Simulation summary

| Crystal | Symmetry | Case | Theory | Remark | Substitution energy [eV] |
|---|---|---|---|---|---|
| L12 zirconium trialuminide | - | Ta<sub>Zr</sub> defect, site fraction 1/8 | r2SCAN | doubtful | 1.35 |
| orthorhombic ZnGeO<sub>3</sub> (zinc metagermanate) | Pnma, #62 | Pt<sub>Zn</sub> defect, site fraction 1/8 | optB88-vdW | doubtful: it includes the strain energy of another functional's geometry | 4.65 |
| orthorhombic V<sub>3</sub>Pd<sub>5</sub> | Cmmm, #65 | Ti<sub>V</sub> defect (next to 8 Pd and 4 V), site fraction 1/12 | r2SCAN | - | -0.52 |
| orthorhombic ordered BaCu<sub>2</sub>Sn<sub>0.5</sub>Ge<sub>1.5</sub> | C222, #21 | Sb<sub>Ge</sub> defect (4-fold site), site fraction 1/9 | r2SCAN | - | -0.40 |
| monoclinic Mo<sub>5</sub>Si<sub>3</sub> (pentamolybdenum trisilicide) | C2/c, #15 | Zr<sub>Mo</sub> defect (6-fold site), site fraction 1/20 | HSE06 | - | 0.16 |
| cubic barium stannate | Pm-3m, #221 | Ag<sub>Sn</sub> defect, site fraction 1/7 | r²SCAN+D3(BJ)-ATM | - | 7.18 |
| tetragonal Y<sub>2</sub>RuNi | P4/mmm, #123 | Ca<sub>Y</sub> defect, site fraction 1/16 | PBEsol | - | 1.12 |
| BaZnP2O7 | P-1 | Sr substituting for Ba, 1 in 4 | PBEsol | doubtful: the cell isn't fully relaxed | 0.23 |
| Ba3Pb5 | Cmcm | Ag substituting for Pb (11-fold site), 1 in 20 | vdW-DF3-opt1 | doubtful: it includes the strain energy of another functional's geometry | 0.91 |
| chalcopyrite copper gallium sulfide | - | Rh<sub>Cu</sub> defect, site fraction 1/8 | PBEsol | doubtful | 1.74 |
| 211 MAX phase vanadium aluminum carbide | - | Ta<sub>V</sub> defect, site fraction 1/16 | HSE06 | - | 0.29 |
| tetragonal SrZn<sub>11</sub> | I4<sub>1</sub>/amd, #141 | Ag<sub>Zn</sub> defect (site 3 of 3), site fraction 1/22 | HSE06 | - | -0.01 |